First-principles data

Calculations on the gas-phase reaction NbF5 + H2O → NbF4(OH) + HF with transition-state theory on PBE0-D3(BJ) (remark: not checked against measurements; the saddle lies below the separated products; the barrier from the reactants' complex may be much higher) yield a log10 of the effective first-order rate constant in s⁻¹ for 100 Pa of coreactant at 200 °C of 1.5, a log10 of the effective first-order rate constant in s⁻¹ for 100 Pa of coreactant at 300 °C of 1.7 and a log10 of the effective first-order rate constant in s⁻¹ for 100 Pa of coreactant at 400 °C of 1.9.
With r2SCAN, we obtain for an In atom (with a share of the trapped electrons; neighbours O at 2.16, 2.25, 2.30 and 2.39 Å; nearest metal In at 3.04 Å; 5.12 Å from the defect) at an O vacancy holding one H (charge -1; as H on metal; the missing O was bonded to 1 In, 1 Ga and 1 Zn; nearest metals Ga at 1.8 Å, Zn at 2.1 Å, In at 2.3 Å, Zn at 2.9 Å and Zn at 3.2 Å) in low-density non-crystalline InGaZnO$_4$ (mass density 5.24 g/cm³) (remark: a learned potential made the glass; it may ionize in a larger cell; metals trap two of the electrons, and in HSE06 such forms are almost never as stable as charge +1) a defect-induced increase in the s-electron population of the atom's sphere of 0.18.
Calculations on the aqueous equilibrium [Ir(NH3)(H2O)5]³⁺ + NH3 ⇌ [Ir(NH3)2(H2O)4]³⁺ + H2O with ωB97M-V/SMD//B3LYP-D4 with 12 explicit outer waters (remark: this method missed its lab check; the method's mean absolute error on like measurements is 1.8 log units) yield a base-10 logarithm of the binding constant K at 25 °C of 10.9 and a standard Gibbs free energy of reaction at 25 °C of -62.0 kJ mol⁻¹.
With HSE06, we obtain for the C-for-Si substitution in the near-interface region of SiO$_2$ on polar-oriented 4H-SiC (0.8 Å into the 4H-SiC from interface 1, the Si face, (0001), of 4H-SiC against SiO2, at a site bonded to 3 C + 1 O) (remark: one site in one model; includes a wider rearrangement of the stack; this method missed its lab check) a +2/0 trap level above the valence band edge of 4H-SiC of 0.50 eV, a depth of the +2/0 charge transition level below the conduction band edge of 4H-SiC of 2.64 eV, a (+2/0) charge transition level above the a-SiO$_2$ VBM of 2.67 eV and a conduction band minimum of amorphous SiO$_2$ minus the (+2/0) charge transition level of 4.80 eV.
With ωB97M-V//ωB97X-D3(BJ), we obtain for the gas-phase dissociation CrO⁺ → Cr⁺ + O (remark: not checked against measurements; unsure, as CCSD(T) disagrees) a dissociation energy (T = 0 K) of 2.96 eV.
With r2SCAN+rVV10, we obtain for a cluster of 3 Cu atoms on Mo(110) precovered with 0.5 ML of O at threefold sites in a (2×1) pattern (unreacted adsorbed state) (remark: this method missed its lab check) an energy of the heaped or upright form less the flat-lying form of 1.23 eV.
With HSE06 on r2SCAN geometries, we obtain for heavily magnesium-doped GaN (P63mc, 2.78% of the gallium replaced, 1.2×10²¹ dopant atoms/cm³) (periodic neutral impurities, r2SCAN lattice of the undoped host, spin-orbit coupling neglected) (remark: this method missed its lab check) an optical band gap widening of the undoped host with the same number of holes in the rigid-band model of 0.297 eV, an optical effective mass of the undoped host at the same hole concentration in the rigid-band approximation of 1.36 mₑ and an unscreened intraband plasma energy ħω_p of the dopant-free host with the Fermi level rigidly shifted to the same hole density of 1.11 eV.
Calculations on the 180° (100) domain wall of tetragonal PbTiO$_3$ (equibiaxial strain of -2% transverse to the polar axis) with r2SCAN (remark: not checked against measurements) yield a domain wall formation energy (DWE) of 364 mJ/m², an energy barrier for domain-wall motion by one step, per unit area of 704.9 mJ/m² and a polarization difference across the domain wall of 254.0 μC/cm2.